Computed values

monoclinic SrAl2TiO6(010) surface in C2/c (11.0 Å thick) was studied in HSE06 (remark: doubtful: it includes the strain energy of another functional's geometry), where its surface energy γ equals 2.13 J m-2.
trigonal CoPdNi2(11-20) surface in P3m1 (6.4 Å thick) was studied in r²SCAN, where its surface energy γ equals 1.91 J m-2.